First-principles data

| Crystal | System | Functional | Remark | Result |
|---|---|---|---|---|
| clean (110) surface of tungsten | reaction RuCp2 → C10H9Ru* + H* (by C-H scission; RuCp2 = bis(cyclopentadienyl)ruthenium), 1.13 nm² cell | r2SCAN+rVV10 | crowded by its periodic images | Bader charge of the reacting W atom at the transition state 0.26 e; Bader charge of the reacting C atom at the transition state -0.39 e; Bader charge of the reacting H atom at the transition state -0.15 e |
| the gas-phase reaction MnCp(CO)2(OH2) → MnCp(CO)(OH2) + CO | - | PBE0-D3(BJ) | this method missed its lab check; a ground state's spin is unsure | bond dissociation enthalpy at 298 K 128.9 kJ/mol; reaction entropy at 298 K and 1 bar 218 J/(mol K) |
| Si(100)-(2×1):H with one H per dimer atom | reaction Si-H* + HfCp2Me2 → Si-Hf(C5H5)2Me* + CH4 (HfCp2Me2 = bis(cyclopentadienyl)dimethylhafnium), 1.18 nm² cell, gas at 10 Pa | transition-state theory on rev-vdW-DF2//r2SCAN+rVV10 | this method missed its lab check on sticking probabilities | log10 of the net rate per site in s⁻¹, ignoring competing reactions (150 °C) -7.8; log10 of the net rate per site in s⁻¹, ignoring competing reactions (250 °C) -6.8; log10 of the net rate per site in s⁻¹, ignoring competing reactions (350 °C) -6.0; log10 of the net rate per site in s⁻¹, ignoring competing reactions (450 °C) -5.5 |
| individual Ti atom on a free-standing graphene membrane with one C vacancy, its 3 undercoordinated neighbours replaced by N | - | rev-vdW-DF2 on r2SCAN+rVV10 geometries | the same calculation in r2SCAN+rVV10 missed its lab check | binding energy (at its deepest site, against the free atom, positive if bound) 6.44 eV; energy relative to the free atom (at the transition state for passing through) -4.29 eV; energy relative to an adatom on the pristine sheet (at its deepest site) -4.67 eV; energy relative to an adatom on the pristine sheet (at the transition state for passing through) -2.53 eV |